First-principles data

An oxygen atom occupying a nitrogen lattice site (ON) in tetragonal AlBN2 (P-4m2, no. 115) (1 in 16) was studied in DFT-PBEsol (remark: doubtful: the moment doesn't fit the electron count, so bands are partly filled on this k-mesh), where its calculated largest energy gap near the Fermi level equals 1.859 eV and its calculated occupied-unoccupied gap equals 0.000 eV.
A neutral La vacancy (site 1 of 5) in La5YO9 (Cm) (45-atom cell) was studied in PBE0, where its calculated largest energy gap near the Fermi level equals 3.883 eV, its calculated occupied-unoccupied gap equals 1.596 eV, its net μ_spin per cell equals 3 μ_B and its max. atomic spin moment m_s equals 0.697 μ_B.
A neutral yttrium vacancy defect (VY) in rhombohedral YCu3Te3 (R-3, no. 148) (28-atom cell) was studied in DFT-PBEsol, where its calculated largest energy gap near the Fermi level equals 0.330 eV and its calculated occupied-unoccupied gap equals 0.000 eV. As measured, undoped YCu3Te3 (trigonal, P-3) has a band gap of 0.72 eV (thermal gap from conductivity).
trigonal ordered Mg0.5Zn0.5O (P3m1, no. 156) (under +2% of biaxial strain in the (0001) plane) was studied in HSE06+D3(BJ)-ATM, where its calculated largest energy gap near the Fermi level equals 3.510 eV and its calculated occupied-unoccupied gap equals 3.510 eV. Experimentally, Mg0.5Zn0.5O (alloy) has a band gap of 4.5 eV (film).